DFT results

Q: What does r²SCAN+U shifted to the HSE06 gap give for Fe3H2O10P2 [P21/c]?
A: The refractive index at long wavelengths is 1.91, the electronic permittivity is 3.64, the refractive index at 589 nm is 1.67, the birefringence at long wavelengths is 0.118, the birefringence at 589 nm is 0.432 and the onset of direct absorption at 1 per μm is 1.83 eV.
Measurements on it find a refractive index of 1.81 (barbosalite, at 589 nm, mean index, natural mineral, minor Mn).

Task: estimate the r²SCAN result for GdIrGe2 [Immm].
Answer: bulk modulus 131 GPa

Task: estimate the r²SCAN shifted to the HSE06 gap result for AsCu2GaSe4 [I-42m].
Answer: refractive index at long wavelengths 3.41, electronic permittivity 11.7, refractive index at 589 nm 3.34, birefringence at long wavelengths 0.109, birefringence at 589 nm 0.629 and onset of direct absorption at 1 per μm 1.13 eV

Task: estimate the r²SCAN result for Ni4Zn3Ga2 [C2/m].
Answer: electrons per atom (filled shells, Ni 3d) 9.0, band centre from the Fermi level (filled shells, Ni 3d) -2.03 eV, electrons per atom (filled shells, Zn 3d) 9.9, band centre from the Fermi level (filled shells, Zn 3d) -7.82 eV, electrons per atom (filled shells, Ga 4s) 1.4 and band centre from the Fermi level (filled shells, Ga 4s) -7.70 eV

Q: What does r²SCAN give for MgNbO6Ru [P42nm]?
A: The electron effective mass is 4.00 electron masses.

Q: What does r²SCAN give for Y4IrSn3 [Pmm2]?
A: The states at Fermi level with spin-orbit coupling is 0.65 per eV per atom.

Q: What does r²SCAN give for MnAu8Zn2 [C2/m]?
A: The quadrupole coupling size (Zn) is 5.84 MHz and the highest NQR line (Zn) is 1.64 MHz.

Q: What does r²SCAN+rVV10 give for Br2CsRb [P4/mmm]?
A: The field gradient Vzz (Cs) is 0.00 ×10²¹ V/m² and the field gradient Vzz (Rb) is 0.00 ×10²¹ V/m².

Q: What does r²SCAN give for AuGa3Pt4Y2 [P-4m2]?
A: The wavelength (dip in reflectance) is 400 nm and the reflectance (dip in reflectance) is 38 %.

Q: What does r²SCAN give for Co3NiSc4 [P4/mmm]?
A: The magnetisation is 0.13 T and the spin polarisation at Fermi level is 48 %.

Task: estimate the r²SCAN result for AgNi9Ta2 [P4/mmm].
Answer: magnetic moment 0.0 μB per atom

Task: estimate the r²SCAN+U result for Li6MnFe3(PO4)6 [P1].
Answer: other spins edge below the valence band top 0.50 eV and other spins edge above the conduction band bottom 0.77 eV